First-principles data

At the PBE0-1/3 level, Al2BiSbO8 (space group Cmmm) shows a calculated bandgap energy of 3.63 eV.
At the r2SCAN level, calcium platinum selenide (Ca2PtSe) (space group R-3m) shows a calculated bandgap energy of 1.16 eV.
At the HSE06 level, Cu2InGaSe2O2 (space group Fmm2) shows a calculated bandgap energy of 0.00 eV.
According to LDA, ScCoC2 (space group Amm2) has a calculated bandgap energy of 0.00 eV.